Calculated properties

1. MgPd8Pt2 [P-1, No. 2]: HSE06 hybrid DFT density of states within about 0.4 eV of the Fermi level 0.913 states/eV per atom
2. O8Ru3Sr2 [C2/m, No. 12], neutral ruthenium vacancy defect (site 2 of 2), 26-atom supercell: r2SCAN+rVV10 (remark: doubtful) density of states within about 0.4 eV of the Fermi level 0.223 states/eV per atom, spin polarisation near the Fermi level -31.04 %, net spin moment of the cell 7.987 μB, largest spin moment on one atom 1.476 μB